Simulation summary

## ZrTiSn₂S₈, isolated sheet, biaxial strain ε_∥ = +3%
PBE results
valence band maximum below the vacuum level: 6.76 eV